Calculated properties

| Crystal | Space group | Functional | net magnetic moment μ [μB/atom] |
|---|---|---|---|
| AlTi<sub>2</sub>O<sub>4</sub> | Fd-3m | r2SCAN | 0.00 |
| HfVN3 | P63/mmc | r2SCAN | 0.01 |
| NaLi<sub>2</sub>P | Fm-3m | r2SCAN+rVV10 | 0.00 |
| Cu<sub>4</sub>GeO<sub>4</sub> | I-4m2 | r2SCAN+U | 0.00 |